trigonal Al₂PSb (P3m1), -1.5% [11-20] uniaxial strain / GW (G₀W₀@PBE) / computed bandgap energy 1.01 eV